First-principles data

fluorine-terminated m-HfO₂(001) with a bridging F density of 7.6 nm⁻², C atom (bonded to 2 O and C) of intact adsorbed acetic acid, adsorbate coverage of 0.95 per nm² by PBEsol ΔSCF on r²SCAN+rVV10 geometries (remark: its lab check passed, but had no case like this; one of several forms of this termination; the surface is metastable, as it has a lower form; less sure, as electrons probably drifted into a level that the hole pulls down) → core-level C 1s binding energy (from the vacuum level of the adsorbate-free surface, calibrated to one measured line) 295.07 eV